DFT results

Si(110) terminated with 1 ML H (one per top Si atom) and loaded with 2.4 HCl/nm², removal of one surface atom as SiCl2(g), cell area 1.25 nm² / r²SCAN+rVV10 (remark: not checked against measurements; a rebuilt layer, which a real surface needn't reach; an upper bound) / energy cost of removal at the easiest site found, with any ligands abstracted from the surface: 1.88 eV